{"compound": "alpha-quartz silica", "space_group": "#154", "system": "carbon substitutional on oxygen (C_O), total magnetic moment 1 μB for q = -1 and 0 μB for q = -2", "method": "r2SCAN meta-GGA", "remark": "such values missed their lab check", "structural relaxation energy of the q = -1 state from the atomic positions of the q = -2 state [eV]": 1.59, "structural relaxation energy of the q = -2 state from the atomic positions of the q = -1 state [eV]": 2.30}
{"compound": "amorphous In-Ga mixed oxide with a molar In-to-Ga ratio of 3:1", "system": "O atom (bonded to 4 In; 3.33 Å from the defect) at interstitial H (charge +1; as a hydroxyl; nearest metals In at 2.4 Å, Ga at 2.7 Å, In at 2.7 Å, In at 2.8 Å and In at 2.9 Å)", "method": "LAK on r²SCAN geometries", "remark": "such values missed their lab check; a learned potential made the glass; the sign means little, as η is near 1", "oxygen-17 quadrupolar coupling C_Q [MHz]": 1.70}
{"compound": "wurtzite gallium nitride", "space_group": "#186", "system": "complex of a vacancy on the nitrogen sublattice and a phosphorus substitutional on nitrogen (V_N–P_N), charge -1, atom: Ga with 2 N at 1.99 Å, 1 P at 2.29 Å and 1 Ga at 2.49 Å, 1.7 Å from the defect", "method": "PBEsol ΔSCF on r²SCAN geometries", "remark": "such values missed their lab check, which had only other elements", "Ga 2p XPS chemical shift relative to the defect-free host [eV]": -0.89}
{"compound": "elementary step SiI3CH2CHCH2* → CH2CHCH2* + SiI3* on NiSi(111) with mixed Ni/Si termination", "method": "rev-vdW-DF2", "C-Si bond length in the transition state (breaking bond) [angstrom]": 2.56, "imaginary frequency of the transition state (magnitude, rigid slab) [cm^-1]": 136, "transition-state net Bader charge of the adsorbate [e]": -0.93, "ZPE correction to E_a,fwd [eV]": -0.07}
{"compound": "am-InGaZnO4", "system": "O atom (bonded to 2 In and 2 Ga at 1.87 to 2.38 Å), undefected host, quenched structure no. 3", "method": "LAK on r²SCAN geometries", "remark": "such values missed their lab check; a learned potential made the glass", "oxygen-17 quadrupolar coupling C_Q [MHz]": -1.63}
{"compound": "adsorbed Mo(C6H6)2 on tetragonal MoSi2(112) (Si termination, Si precoverage 15.7 nm⁻²)", "system": "1.65 nm² of surface per periodic cell", "method": "rev-vdW-DF2", "remark": "the search may have missed a lower arrangement of the layer; the layer is metastable", "net atoms-in-molecules (AIM) charge of the adsorbate [e]": 0.33, "change in surface work function after adsorption [eV]": -1.16, "highest harmonic vibrational frequency of the adsorbate [cm^-1]": 3094}
{"compound": "pristine RuAl(110)", "system": "surface Al atom (bonded to 6 Ru and 2 Al, and to F of the adsorbate; 0.1 Å above the adsorbate-free surface's top heavy atom) beside reacted SF6 (split into F3S (on Ru), 2 × F (on Al and Ru) and F (on Al)), surface concentration Γ = 1.00 nm⁻²", "method": "r²SCAN ΔSCF on r²SCAN+rVV10 geometries", "remark": "its lab check passed, but had no case like this; its calibration, in a metal, may not carry over; other products may be lower", "aluminum 2p3/2 electron binding energy below the Fermi level after calibration against a single experimental peak [eV]": 72.26}
{"compound": "HfI2* dissociation to HfI* + I* over Si-terminated HfSi(210) (lattice constants b < c < a)", "method": "optB88-vdW//rev-vdW-DF2", "remark": "this method puts whole depositions too far uphill", "energy change of the surface reaction, each species adsorbed on its own [eV]": 0.98}
{"compound": "silicon carbide (SiC)", "space_group": "#186", "system": "primary C recoil, 4H polytype, PKA on one of the inequivalent sites with 4 Si nearest neighbors, 192-atom supercell at 0 K, recoil toward a bonded neighbor about 3° off that bond axis, 3° from the closest bond direction, 68° from the c axis, impact parameter 0.1 Å with the Si atom 1.9 Å ahead, single trajectory at a PKA energy of 42.8 eV", "method": "r²SCAN molecular dynamics", "kinetic energy of the primary knock-on atom at 24.45 fs [eV]": 6.00, "kinetic energy of the primary knock-on atom at 36.17 fs [eV]": 0.50, "kinetic energy of the primary knock-on atom at 55.23 fs [eV]": 2.15, "kinetic energy of the primary knock-on atom at 80.17 fs [eV]": 3.08, "kinetic energy of the primary knock-on atom at 121.24 fs [eV]": 0.84, "kinetic energy of the primary knock-on atom at 181.43 fs [eV]": 0.38}
{"compound": "a-HfO2 slab with 6.7 surface OH per nm²", "system": "reaction O-H* + Hf(OtBu)4 → O-Hf(OtBu)3* + tBuOH (Hf(OtBu)4 = tetrakis(tert-butoxo)hafnium) at a full inhibitor layer of (dimethylamino)trimethylsilane (bound by SiMe3(NMe2) + H* → SiC3H9* + C2H7N; 2.5 per nm²), less one molecule per cell,, 10 Pa gas pressure, 1.19 nm² cell", "method": "transition-state theory on optB88-vdW//r²SCAN+rVV10", "remark": "not checked against measurements; crowded by its periodic images; one patch of a glass that a learned potential made; with estimated vibrations", "log10(r_net / s⁻¹) per site at 150 °C, competing reactions neglected": -7.5, "log10(r_net / s⁻¹) per site at 250 °C, competing reactions neglected": -5.8, "log10(r_net / s⁻¹) per site at 350 °C, competing reactions neglected": -6.0}
{"compound": "PH3 adsorbed on bare β-Mo2N(001)", "system": "coverage 0.69 per nm², intact", "method": "RPBE", "remark": "the surface is metastable, as it has a lower form; at best metastable, as a reacted form is lower in r2SCAN+rVV10", "shortest P(adsorbate)-Mo(surface) bond length [angstrom]": 2.52}
{"compound": "CH3CCHCCH2 adsorbed on Al/Ni-terminated NiAl(110)", "method": "rev-vdW-DF2", "remark": "this method missed its lab check", "formation energy referenced to gas-phase CH4 and H2 [eV]": 5.33}
{"compound": "α-tin monoxide", "space_group": "#129", "system": "tungsten in an interstitial position (W_i), Δμ_i = 0 for all elements, relative to the elemental phases", "method": "HSE06 hybrid DFT", "remark": "an unsure finite-size correction; a lower state may be missing; a hybrid suits this metal reservoir poorly; not checked against measurements", "formation energy with the Fermi level at midgap [eV]": 4.35, "preferred defect charge q with the electron chemical potential at mid-gap [e]": 1, "formation energy in the +1 charge state with the Fermi level at the valence band maximum [eV]": 4.18, "formation energy in the 0 charge state with the Fermi level at the valence band maximum [eV]": 4.46}
{"compound": "gallium arsenide (GaAs)", "space_group": "#216", "system": "primary As recoil, PKA bonded to 4 Ga, 144-atom supercell, T = 0 K, recoil about 3° off [100] and 52° from the direction to a bonded neighbor, impact parameter 1.9 Å with the Ga atom 4.3 Å ahead, single trajectory at a PKA energy of 13.1 eV", "method": "RPBE on r²SCAN geometries", "remark": "not checked against measurements", "maximum potential energy along the trajectory relative to the perfect crystal [eV]": 10.24}
{"compound": "Nb2Cl10(s) → Nb2Cl10(g)", "system": "P21/c molecular crystal with 2 formula units in the primitive unit cell", "method": "rev-vdW-DF2", "remark": "this method missed its lab check on differences between like compounds; this functional's sublimation energies depend on the pseudopotentials", "energy of sublimation in the static-lattice approximation [kJ mol⁻¹]": 121.6, "enthalpy change on sublimation at 298 K [kJ mol⁻¹]": 116.6, "intermolecular cohesive energy (molecules fixed in their crystal conformation) [kJ mol⁻¹]": 122.0, "energy change upon gas-phase geometry optimization of a molecule extracted from the crystal [kJ mol⁻¹]": -0.4}
{"compound": "Si(001)-(2×1):Cl surface", "system": "band of the Si-Cl stretch of Cl bonded to Si (mixed with the Si-Si stretch of Si bonded to three Cl and Si; one mode per cell) at the reacting site after the step SiCl2(g) + Cl* → SiCl3* (at a surface Si atom), cell covering 2.4 square nanometres", "method": "DFT (PBEsol)", "remark": "the product may have lower forms", "⟨d⟩ of the stretching bonds [angstrom]": 2.051}
{"compound": "Pca2₁ Hf0.5Zr0.5O2 with 6.25% La on cation sites, compensated by vacancies on 1.56% of O sites", "system": "(111) epitaxial film, -3% biaxial strain, alloy modeled by one Hf15Zr15La2O63 SQS", "method": "r²SCAN+rVV10", "remark": "not checked against measurements", "mean strain-clamped static permittivity, electronic plus ionic": 24.3, "ε_zz^S (static, z along the film normal)": 26.3, "mean high-frequency relative permittivity": 4.86, "κ along the long axis a (static, fixed strain)": 20.3, "low-frequency dielectric constant along [010], clamped cell": 23.7, "clamped static relative permittivity along the polar axis c": 28.8}
{"compound": "N2 on a distorted clean cubic TaN(100) surface", "system": "molecularly adsorbed at 0.65 per nm²", "method": "RPBE", "remark": "the same calculation in r2SCAN+rVV10 missed its lab check; the thin slab distorts; the surface is metastable, as it has a lower form", "adsorbate binding energy E_b (more negative = stronger binding) [eV]": 0.07}
{"compound": "tetragonal (P42/nmc) HfO2 with Te on 12.5% of the cation sites", "system": "stress-free, one quasi-random Hf28Te4O64 cell", "method": "r²SCAN+rVV10", "remark": "the tetragonal cell is distorted, and is tetragonal only on average", "average volume per cation [Å3]": 34.44}
{"compound": "Y,Ga-codoped polar orthorhombic (Pca2_1) Hf0.5Zr0.5O2 with Y on 6.25% and Ga on 6.25% of the cation sites and compensating vacancies on 3.12% of the O sites", "system": "fully relaxed, one Hf14Zr14Y2Ga2O62 SQS, uniform shift-across (SA) switching path through Pbcm, O passing through the cation planes", "method": "DFT-LDA", "remark": "the same calculation in r2SCAN+rVV10 missed its lab check; real films switch at far lower fields", "E_c (intrinsic, max. path slope, forward) [MV/cm]": 19.4, "backward intrinsic coercive field (maximum-slope estimate from the switching path) [MV/cm]": 10.9}
{"compound": "alpha-calcium fluoride", "system": "zirconium substitutional on calcium (Zr_Ca), Δμ_i = 0 for all elements, relative to the elemental phases", "method": "r²SCAN with HSE06 band edges", "remark": "not checked against measurements", "formation energy with the Fermi level at midgap [eV]": -0.15, "preferred defect charge q with the electron chemical potential at mid-gap [e]": 2}
{"compound": "gas-phase dissociative ionization e⁻ + Ru(CO)3(thf) → Ru(CO)2(thf) + CO⁺ + 2 e⁻", "system": "thf: tetrahydrofuran", "method": "PBE0-D3(BJ)//ωB97X-D3(BJ)", "remark": "not checked against measurements", "0 K thermochemical threshold energy [eV]": 15.70}
{"compound": "WOCl2* → WOCl* + Cl* on W(110)", "method": "rev-vdW-DF2", "W-Cl bond length in the transition state (breaking bond) [angstrom]": 2.79, "imaginary frequency of the transition state (magnitude, rigid slab) [cm^-1]": 80, "transition-state net Bader charge of the adsorbate [e]": -1.06, "ZPE correction to E_a,fwd [eV]": -0.01}
{"compound": "4H-SiC (P63mc) with P on 2.08% of the Si sites (1.0×10²¹ cm⁻³)", "system": "periodic array of neutral dopants, site beside 4 C (quasi-cubic), at the undoped r2SCAN lattice, site symmetry 3m, no spin-orbit coupling", "method": "TASK on r²SCAN geometries", "remark": "the same calculation in HSE06 missed its lab check; another form is close in energy, and other methods may prefer it", "optical effective mass of the undoped host in the rigid-band approximation at the same electron concentration [m0]": 0.416, "unscreened free-carrier plasma energy from rigid filling of the undoped host's conduction bands to the same electron concentration [eV]": 1.83}
{"compound": "TiC", "space_group": "Fm-3m", "system": "Si migration by the interstitial mechanism", "method": "RPBE on r²SCAN geometries", "remark": "not checked against measurements", "migration barrier in all three dimensions [eV]": 2.58, "highest saddle-point energy along the Si diffusion path relative to bulk Si [eV]": 7.60}
{"compound": "gaseous Si2HCl5", "system": "name: pentachlorodisilane", "method": "ωB97X-D3(BJ)", "bond length between Si and Cl [angstrom]": 2.038, "bond length between Si and H [angstrom]": 1.473, "Si–Si distance [angstrom]": 2.313}
{"compound": "gas-phase reaction Ba(NEtMe)2 → Ba(NEtMe) + NEtMe", "method": "ωB97M(2)//PBE0-D3(BJ)", "remark": "not checked against measurements", "bond strength as the dissociation enthalpy at T = 298 K [kJ mol⁻¹]": 256.5}
{"compound": "titanium disilicide (TiSi2)", "space_group": "#63", "system": "migration of the hydrogen interstitial, [010] direction, where diffusion is slowest, tunnelling not included", "method": "RPBE + harmonic transition-state theory on rescaled r²SCAN geometries and vibrations", "remark": "not checked against measurements; most of the impurity would be trapped at vacancies, so a measured diffusivity would be lower", "log10 of the diffusion coefficient in m²/s at 100 °C": -15.1, "log10 of the diffusion coefficient in m²/s at 400 °C": -10.7, "log10 of the diffusion coefficient in m²/s at 800 °C": -8.7, "activation energy for diffusion from the Arrhenius slope at 400 °C [eV]": 0.72, "log10 of the diffusion pre-exponential factor D_0 (m²/s) at 400 °C": -5.2}
{"compound": "adsorbate-free Ru (0001) facet", "system": "surface Ru atom (bonded to 9 Ru, and to Cl of the adsorbate; level with the adsorbate-free surface's top heavy atom; one of 2 alike) beside intact adsorbed HfCl4, surface concentration Γ = 0.99 nm⁻²", "method": "r²SCAN on r²SCAN+rVV10 geometries", "Bader atomic charge q(Ru) in the electronic ground state [e]": 0.07, "Ru Bader charge (core-hole state, incl. hole charge) [e]": -0.21}
{"compound": "gas-phase reaction Zr(N(CH3)2)4 → Zr(N(CH3)2)3 + N(CH3)2", "method": "ωB97M-V//PBE0-D3(BJ)", "remark": "not checked against measurements", "molar reaction enthalpy at 298 K [kJ mol⁻¹]": 367.7}
{"compound": "adsorbate-free Mo (110) facet", "system": "S atom (bonded to H and C, and to 2 Mo of the surface) of intact adsorbed PhSH, surface concentration Γ = 0.89 nm⁻²", "method": "RPBE ΔSCF on r²SCAN+rVV10 geometries", "remark": "its lab check passed, but had no case like this; at best metastable, as a reacted form is lower", "sulfur 2p3/2 electron binding energy below the Fermi level after calibration against a single experimental peak [eV]": 164.09}
{"compound": "amorphous In-Ga-Zn oxide (In:Ga:Zn = 2:2:1)", "system": "nearest metal to an H on metal at interstitial H (charge -1)", "method": "r2SCAN meta-GGA", "remark": "such values missed their lab check; a learned potential made the glass; some sites include a lasting rearrangement of the glass; most sites probably have a lower form", "average absolute value of e²qQ/h (C_Q) for ⁶⁷Zn at 7 such sites occupied by zinc [MHz]": 21.9, "unsigned ⁶⁷Zn QCC (C_Q), min. over 7 Zn sites [MHz]": 10.7, "largest absolute ⁶⁷Zn NQCC (C_Q) of 7 sites with Zn in that position [MHz]": 53.8, "site-to-site variation in the absolute ⁶⁷Zn quadrupole coupling constant C_Q (1σ, 7 zinc sites) [MHz]": 15.1, "⁷¹Ga QCC magnitude (C_Q), avg. of 10 sites where the metal is Ga [MHz]": 18.3, "min abs(C_Q) of ⁷¹Ga for 10 sites with Ga as that atom [MHz]": 10.8}